{"compound": "TaNbMo", "space_group": "Fmm2, orthorhombic", "method": "the Boltzmann equation for a metal (r2SCAN, scaled by Ziman's formula, with PBEsol's spin-orbit correction)", "phonon-limited resistivity at 77 K by Ziman's formula [μΩ cm]": 1.49}
{"compound": "Y3Sb2Te", "space_group": "P-3m1", "method": "the Boltzmann equation for a metal (r2SCAN, scaled by Ziman's formula, with PBEsol's spin-orbit correction)", "phonon-limited resistivity at 77 K by Ziman's formula [μΩ cm]": 3.95}